initially bare Mo(100), then modified (added F: 1.3 per nm²), recoil ejection of MoF from the surface, kick along the outward normal to the group MoF as a whole with ligands that it shared with its neighbours, which has 9 Mo-Mo and 1 F-Mo bonds to the surface and whose Mo lies 1.69 Å below the highest atom, 0.79 nm² cell at 0 K by r²SCAN+rVV10 on r²SCAN geometries (remark: the same calculation in r2SCAN missed its lab check on differences between elements' cohesive energies) -> rigid separation energy of neutral MoF from the surface (no atoms relaxed) 7.93 eV
SH + H on Ge(100)-(2×1), one each per dimer, SH same-side along the row, recoil ejection of H from the surface, kick along the outward normal to the H atom, which has 1 H-Ge bond to the surface and lies 0.89 Å below the highest atom, 1.28 nm² cell at 0 K by r²SCAN+rVV10 on r²SCAN geometries (remark: the same calculation in r2SCAN missed its lab check on differences between elements' cohesive energies) -> neutral H removal energy at frozen geometry 3.17 eV
β-Si$_3$N$_4$(0001) with 6.0 Si–H bonds and 6.0 NH groups per nm², recoil ejection of N from the surface, kick along the outward normal to the N atom, which has 3 N-Si bonds to the surface and lies 1.01 Å below the highest atom, 1.50 nm² cell at 0 K by r2SCAN (remark: not checked against measurements) -> neutral N removal energy at frozen geometry 11.14 eV
rearranged form of fluorinated monoclinic HfO2(-111), with F, then modified (O replaced by 2 F: 0.8 per nm²), recoil ejection of HfF3 from the surface, kick along the outward normal to the group HfF3 as a whole, which has 3 Hf-F bonds to the surface and whose Hf lies 1.07 Å below the highest atom, 1.31 nm² cell at 0 K by PBEsol on r²SCAN geometries (remark: not checked against measurements) -> rigid separation energy of neutral HfF$_3$ from the surface (no atoms relaxed) 8.61 eV